{"compound": "(101)-oriented α-cristobalite SiO₂ with surface concentrations of 2.4 × 10¹⁴ OSi(CH3)3/cm² and 2.4 × 10¹⁴ OH/cm²", "system": "O atom (in C2HF3O2; bonded to C, and to Si of the surface) of reacted CF3COOH (turned into C3H4F3O2 (with CH3 from the slab, on Si)), θ = 0.61 nm⁻²", "method": "HSE06 ΔSCF on r2SCAN+rVV10 geometries", "remark": "its lab check passed, but had no case like this; one of several forms of this termination; other products may be lower", "O 1s core-level binding energy (CLBE, from the surface's pre-adsorption vacuum level, aligned to one measured peak) [eV]": 537.11, "binding energy offset of the oxygen 1s photoemission peak from the substrate's own peak [eV]": -0.12}